Calculated properties

The point defect Cu$_{\mathrm{Al}}$ in Al$_3$Cu$_2$ (P-3m1, #164) (Al site, Wyckoff position 2d) was studied in PBEsol + defect scattering theory (remark: not checked against measurements), where its average residual resistivity per at.% over crystal directions, dilute limit equals 3.96 μΩ cm per at.%.